* hcp Tm in P63/mmc, -3% uniaxial strain along [11-20]: PBEsol net spin moment 1.10 μB/atom; vs experiment: unstrained Tm (P63/mmc): saturation moment per atom 7.14 μB (extrapolated to 0 K)